Calculated properties

As measured, InS (Pnnm) has a density of 5.18 g/cm³. r²SCAN+D3(BJ) gives indium monosulfide (InS) (space group P6₃/mmc) a density of 4.609 g/cm^3, a mean nearest-neighbour distance of 2.520 Å, a lattice parameter a of 3.870 Å, a unit-cell parameter c of 16.32 Å and an average of the 3 shortest interatomic distances from the S site of 2.520 Å. r²SCAN predicts that GeHfO₄ (space group P321) has a density of 4.088 g/cm^3, a mean nearest-neighbour distance of 1.817 Å, a lattice parameter a of 5.413 Å, a unit-cell parameter c of 10.09 Å and an average of the 4 shortest interatomic distances from the Hf site of 1.930 Å. PBE gives NiPd (space group Pm-3m) a density of 10.29 g/cm^3, a mean nearest-neighbour distance of 2.586 Å, a lattice parameter a of 2.986 Å and a minimum Pd–neighbor distance d_min of 2.586 Å. PBE predicts that CdRuPSb (space group R3m) has a density of 6.466 g/cm^3, a mean nearest-neighbour distance of 2.397 Å, a lattice parameter a of 3.852 Å, a unit-cell parameter c of 21.95 Å and an average Sb-site bond length (first coordination sphere) of 2.567 Å. Experiment gives ZnGa2S4 (I-42m) a = 5.297 Å (tetragonal, powder, XRD). Experiment gives ZnGa2S4 (defect chalcopyrite, I-4) a density of 3.8 g/cm³ (structure uncertain). PBEsol gives defect stannite zinc thiogallate a density of 3.910 g/cm^3, a lattice parameter a of 5.153 Å and a unit-cell parameter c of 10.65 Å. PBEsol gives CoIr₂ (space group P3̄m1) a density of 18.85 g/cm^3, a mean nearest-neighbour distance of 2.560 Å, a lattice parameter a of 2.663 Å, a unit-cell parameter c of 6.357 Å and an average of the 12 shortest interatomic distances from the Ir site of 2.656 Å. When FeSb (P63/mmc) is measured, the density is 8.05 g/cm³ (hexagonal, X-ray diffraction) and a = 4.072, c = 5.14 Å (NiAs type). PBE gives iron monoantimonide (FeSb) (space group P6₃/mmc) a density of 8.416 g/cm^3, a mean nearest-neighbour distance of 2.570 Å, a lattice parameter a of 4.021 Å, a unit-cell parameter c of 5.006 Å and an average of the 8 shortest interatomic distances from the Fe site of 2.604 Å. In the lab, Cs2TiCl6 (Fm-3m) shows a density of 3.28 g/cm³ (298 K) and a = 10.24 Å (K2PtCl6 type (J1_1)). PBEsol gives cesium hexachlorotitanate (Cs₂TiCl₆) (space group Fm3̄m) a density of 3.336 g/cm^3, a mean nearest-neighbour distance of 2.621 Å, a lattice parameter a of 10.16 Å and an average of the 6 shortest interatomic distances from the Ti site of 2.343 Å.